{"compound": "OH-terminated α-cristobalite SiO2(101) with 4.9 single Si-OH groups per nm²", "system": "loss peak (mostly the O-H stretch of weakly hydrogen-bonded OH bonded to Si; the lower in wavenumber of 2 such) in the infrared difference spectrum (after less before, reacting groups only, field normal to the surface, 20 cm-1 line width) of the step O-MoOCl3* + H → O-MoOCl2* + HCl (earlier: MoOCl4 binds at O-H and loses Cl as HCl), 1.6 nm² cell", "method": "r2SCAN+rVV10", "remark": "such values missed their lab check in r2SCAN+rVV10; the product may have lower forms", "ω_harm [cm⁻¹]": 3751}